Computed values

HfO2 (Pca21), Si on Hf's site next to Si on Hf's site, charge +1, spin 1/2, about C1 symmetry, nucleus: O with 1 Si at 1.81 Å and 2 Hf at 2.32 to 2.65 Å, with the most spin by HSE06 hybrid DFT (remark: a lower, rearranged state exists; the electron may be partly the host's own) => principal ¹⁷O hyperfine value (smallest in size) 63.9 MHz, principal ¹⁷O hyperfine value (middle in size) 64.0 MHz, principal ¹⁷O hyperfine value (largest in size) -280 MHz, core-polarization part of the isotropic ¹⁷O hyperfine coupling 98.9 MHz
alpha-Al2O3 (R-3c), Os on Al's site, charge +1, spin 1, about C1 symmetry, nucleus: O with 3 Al at 1.85 to 2.00 Å and 1 Os at 1.99 Å, 1.99 Å from the atom with the most spin by HSE06 hybrid DFT (remark: not fully relaxed) => principal ¹⁷O hyperfine value (smallest in size) 1.78 MHz, principal ¹⁷O hyperfine value (middle in size) 3.31 MHz, principal ¹⁷O hyperfine value (largest in size) -11.8 MHz, core-polarization part of the isotropic ¹⁷O hyperfine coupling 2.81 MHz